DFT results

[PBEsol+DMFT] niobium monoxide (NbO) (space group Pm-3m): largest screened d-shell local moment in the paramagnetic phase = 0.113 μ_B, largest equal-time local magnetic moment of any d shell = 1.579 μ_B
[PET-OMAD-S (machine-learned potential)] Al4 C6 Hf2 Zr1 (space group R3m), substitutional tin on the aluminum site (Sn_Al) (site 3 of 4), 1/16 substitution: substitution energy = 1.9 eV
[HSE06] Ag2 Al3 (0001) (space group R-3m), 10.8 Å thick: density of states within about 0.2 eV of the Fermi energy = 0.332 states/eV per atom
[r2SCAN] BiSeBr, neutral Se vacancy in a sheet, 36-atom cell (remark: doubtful): conduction band minimum below the vacuum level = 4.8 eV
[HSE06] Ge2 Ir2 U1 (100) (space group P4/nmm), 6.2 Å thick (remark: not the ground state): calculated electronic band gap = 0.0 eV
[PBEsol] Fe1 Ga3 Nb2 (10-10) (space group P63/mmc), 13.1 Å thick: mean nearest-neighbour distance = 2.563 Å, geometric slab thickness excluding atomic radii = 11.95 Å, minimum nearest-neighbour distance = 2.437 Å
[HSE06] N2 Rb2 Te1 (space group C2/c), substitutional silicon on the nitrogen site (Si_N), 1/12 substitution (remark: doubtful): calculated widest band gap in the vicinity of the Fermi level = 1.299 eV
[PBEsol] CrRu3Al2 (space group Cmmm): net magnetic moment μ = 0.1 μ_B/atom
[r²SCAN+SOC] C7 Ta4 Zr3 (space group P-1), neutral zirconium vacancy defect (Vac_Zr) (site 2 of 2), supercell size: 42 atoms: density of states within about 0.4 eV of the Fermi energy = 0.258 states/eV per atom
[OFR2] N7 P1 Ti5 Zr3 (space group C2), distant pair: density of states within about 0.4 eV of the Fermi energy = 0.431 states/eV per atom
[PBEsol] Al1 Co5 (space group P-62m): volume per atom = 11 Å³/atom
[r2SCAN] C1 Ga1 Nb1 Ti1 (space group P63mc), substitutional aluminum on the gallium site (Al_Ga), with 12.5% aluminum: density of states within about 0.4 eV of the Fermi energy = 0.324 states/eV per atom
[r2SCAN] Sr4Ca4SiGe3 (space group I4mm): hole effective mass (harmonic mean over directions) = 0.422 m_e, alloy formation enthalpy from the P4/nmm parent compounds SrCaGe and SrCaSi = 0.016 meV atom⁻¹, Poisson's ratio ν_H in the Hill approximation = 0.252, isotropic aggregate V_P = 4.277 km/s, shear sound speed (polycrystalline) = 2.464 km/s, elastic Debye temperature θ_D = 257.6 K
[r2SCAN] Ag12 Cu1 In3 (space group P4/mmm), neutral silver vacancy defect (Vac_Ag) (site 2 of 5), supercell size: 32 atoms, reference: pure elements: formation energy = 0.6 eV
[HSE06] CsRbSr2Cl6 (space group Cmmm) (remark: doubtful: the cell and its end members may not have kept one structure): alloy formation enthalpy from the P4/mbm parent compounds CsSrCl3 and RbSrCl3 = 1.501 meV atom⁻¹
[AM05] L12-ordered Au3Cu, substitutional tantalum on the copper site (Ta_Cu), 1/8 substitution: density of states within about 0.4 eV of the Fermi energy = 0.424 states/eV per atom